Simulation summary

Task: estimate the r2SCAN+rVV10 result for the removal of one surface atom as Co(g) on initially bare Co(0001), after adsorbing 19.0 H per nm² (0.63 nm² cell) (remark: not checked against measurements; an upper bound).
Answer: E_removal (easiest site found, any ligands from the surface) 6.30 eV

Q: What does DD-PBE0 on HSE06 geometries give for a C–Ge defect pair (CO–GeAl) in sapphire (Al2O3) (charge 0, spin 1/2, about C1 symmetry, nucleus: Ge with 1 C at 1.83 Å and 5 O at 1.88 to 2.09 Å, part of the defect, 1.83 Å from the atom with the most spin) (remark: the isotropic part lacks core polarization)?
A: The isotropic hyperfine coupling A_iso of the ⁷³Ge nucleus is 28.2 MHz and the ⁷³Ge axial hyperfine parameter b (defined by A∥ = a + 2b) is -1.13 MHz.

Q: What does DFT-r2SCAN give for an O atom (bonded to 2 In and 2 Ga; to 2 In and 1 Ga without the defect; 3.97 Å from the defect) at an O vacancy holding one H (charge -1; as H on metal; the missing O was bonded to 1 In and 2 Ga; nearest metals Ga at 1.7 Å, In at 2.0 Å, Ga at 3.0 Å, Ga at 3.5 Å and Ga at 3.5 Å) in In-Ga-O in the amorphous phase (In:Ga at. ratio 1:1) (remark: not checked against measurements; a learned potential made the glass; it may ionize in a larger cell; metals trap two of the electrons, and in HSE06 such forms are almost never as stable as charge +1; includes a lasting rearrangement of the glass; without the cell's charged background, about 0.2 eV higher per unit of positive charge; with the core hole its sign may differ)?
A: The initial-state O 1s binding energy relative to the average for oxygen in the defect-free film is -0.31 eV and the initial-state ΔBE(O 1s) vs. the same atom without the defect is 0.01 eV.

Q: What does r2SCAN+rVV10 give for an S vacancy with added F near the interface of h-BN on monolayer MoS2 (1.5 Å into the monolayer MoS2 from interface 1) (remark: one site in one model; shallow levels aren't counted; includes a wider rearrangement of the stack)?
A: The stable charge q (E_F at the ML MoS2 VBM) is 1 e and the most stable charge state for E_F at the CBM of single-layer MoS2 is 0.00 e.

Task: estimate the r2SCAN on HSE06 geometries result for a Li–F defect pair (Li_Zn–F_i) in monoclinic InGaZnO4 (space group P2/m, No. 10) (Ga and Zn ordered in rows, charge +1, spin 3/2, about C1 symmetry).
Answer: spin population summed over all F atoms 0.05 electrons, spin population summed over all Ga atoms -0.05 electrons, spin population summed over all In atoms -0.01 electrons, spin population summed over all Li atoms 0.00 electrons, spin population summed over all O atoms 2.89 electrons and spin population summed over all Zn atoms 0.11 electrons

Q: What does DFT-r2SCAN give for an O atom (bonded to 2 Ga and 1 Zn; 3.06 Å from the defect) at an O vacancy holding one H (charge +1; as H on metal; the missing O was bonded to 2 Ga and 1 Zn; nearest metals Zn at 1.7 Å, Ga at 1.8 Å, Ga at 3.1 Å, Ga at 3.3 Å and Ga at 3.3 Å) in Ga-Zn-O in the amorphous phase (Ga:Zn at. ratio 2:1) (remark: such values missed their lab check; a learned potential made the glass)?
A: The ¹⁷O NMR quadrupolar coupling parameter C_Q is -4.49 MHz and the EFG asymmetry parameter η is 0.84.

Task: estimate the r2SCAN molecular dynamics result for the recoil ejection of TiF from the surface of initially adsorbate-free TiN(100) slab with F added at an areal density of 2.8 nm⁻² (kick along the outward normal to the group TiF as a whole, which has 5 Ti-N bonds to the surface and whose Ti lies 1.82 Å below the highest atom, 0.71 nm² cell at 0 K, one trajectory after a recoil of 8.526 eV).
Answer: peak restoring force F_max on TiF 4.72 eV/Å, TiF height relative to its initial position at maximum force 1.21 Å, θ of ejected TiF (from the normal, on clearing the surface) 12 °, lateral center-of-mass kinetic energy of TiF upon detachment from the surface 0.01 eV, rotational and vibrational kinetic energy of TiF on leaving the surface 0.07 eV and total kinetic energy of the slab atoms at the moment the TiF comes clear 0.62 eV

Q: What does HISS give for dangling bond on a silicon atom with two Si and one O nearest neighbors, in the vicinity of the Al2O3/Si(001) interface (0.6 Å into the Si from interface 2, the lower (001) face of Si against Al2O3, total charge 0, reaction: Si• + NH3 → Si-NH2 + H) (remark: one path at one site in one model; the bonds that change differ from those named; the released atom ends up bonded, not free; not checked against measurements)?
A: The E_TS − E_FS is 1.15 eV.

Q: What does rev-vdW-DF2//r2SCAN+rVV10 give for a rutile-type GeO2(110) slab with 3.7 HCl per nm² adsorbed on its originally bare surface (1.07 nm² cell) (remark: sensitive to the slab's thickness)?
A: The vacuum level shift relative to the unmodified surface, referenced to the electrostatic potential deep in the slab is -0.26 eV.

Q: What does optB88-vdW//rev-vdW-DF2 give for the surface step IrCl3* + Si* → IrCl2* + SiCl* on an Ir(111) slab carrying 7.8 preadsorbed Si atoms per nm² (1.03 nm² cell) (remark: the same calculation in rev-vdW-DF2 missed its lab check on clean surfaces' barriers; the surface itself rearranges; a pose with a barely broken bond is lower; an adsorbed state may be short-lived; it may split as it lands; only an estimate, as no saddle converged; the top lies below the separated reactants or products)?
A: The activation energy relative to the separately adsorbed reactants is -0.17 eV.

Q: What does DD-r2SCAN + one-dimensional multiphonon theory with HSE06 coupling give for Cu replacing Ti (CuTi) in rutile (TiO2) (net spin 3 μB at charge 0 and 2 μB at charge -1) (remark: the same atoms are lower as another defect; depends on the cell's size; the host also self-traps holes; from an extrapolated curve; other routes probably dominate; such values missed their lab check badly, and real capture can be far faster)?
A: The hole capture cross-section σ_p at room temperature via direct multiphonon emission, defect charge q = -1 before capture is 2.5e-15 cm².

Task: estimate the DFT-PBEsol result for diffusion of the substitutional Cu–V_Rh complex along the [1-10]-axis Σ3 (112) symmetric tilt grain boundary of RhAl (CsCl type) (remark: not checked against measurements).
Answer: migration barrier along [1-10] 3.39 eV